Calculated properties

crystal, case, functional, mean Cu-C bond length [Å], mean Cu-Si bond length [Å], shortest intermolecular H-H contact [Å], shortest intermolecular C-H contact [Å], shortest intermolecular Si-H contact [Å], shortest intermolecular Cu-C contact [Å]
"solid Cu(C8H23Si3)(C11H20N2) (C8H23Si3 has SMILES CC[Si-]([Si](C)(C)C)[Si](C)(C)C, C11H20N2 has SMILES CC(C)(C)n1[c-][n+](C(C)(C)C)cc1)", "molecular solid, P-1, 2 f.u. per primitive cell", rev-vdW-DF2, 1.932, 2.274, 2.05, 2.68, 3.20, 3.73